[PBEsol] ordered Cd0.375Zn0.625S0.75Te0.25 [P3m1, no. 156], +1.6% biaxial strain in the (0001) plane: E_strained − E_unstrained = 4.054 meV atom⁻¹, average in-plane stress (tensile positive) = 1.710 GPa
[PET-MAD-S 1.6 (machine-learned potential)] ScZr2Rh4Zn [R-3m], +1.5% biaxial strain in the (11-20) plane: E_strained − E_unstrained = 4.333 meV atom⁻¹, average in-plane stress (tensile positive) = 2.758 GPa
[r2SCAN-L] AlTi3N [Pm-3m, no. 221], +3.6% uniaxial strain along [001], other dimensions held: E_strained − E_unstrained = 7.656 meV atom⁻¹, longitudinal stress in uniaxial tension (+) or compression (−) = 5.399 GPa
[PET-MAD-S 1.6 (machine-learned potential)] C40 CrSi2 [P6222, no. 180], +1.5% biaxial strain in the (0001) plane, other dimensions held: E_strained − E_unstrained = 7.113 meV atom⁻¹, average in-plane stress (tensile positive) = 6.310 GPa
[r2SCAN-L] stannite SnHgCu2S4, -2% biaxial strain in the (001) plane: E_strained − E_unstrained = 3.499 meV atom⁻¹, average in-plane stress (tensile positive) = -1.391 GPa
[MACE-MPA-0 (machine-learned potential)] NiCr4InSe8 [F-43m, no. 216], +2.25% uniaxial strain along [001]: E_strained − E_unstrained = 1.626 meV atom⁻¹, longitudinal stress in uniaxial tension (+) or compression (−) = 1.120 GPa
[MACE-MPA-0 (machine-learned potential)] 15R-ZnS [R3m], +1.5% shear strain between [1-100] and [11-20]: E_strained − E_unstrained = 0.424 meV atom⁻¹, shear stress τ = 0.445 GPa
[PET-OMAD-S (machine-learned potential)] orthorhombic NiGe [Pnma], +2% biaxial strain in the (001) plane: E_strained − E_unstrained = 6.611 meV atom⁻¹, average in-plane stress (tensile positive) = 3.878 GPa